{"formula": "Ni2SiO5", "sg": "Cmc21", "xc": "r2SCAN", "magnetic moment [μB/atom]": 0.25}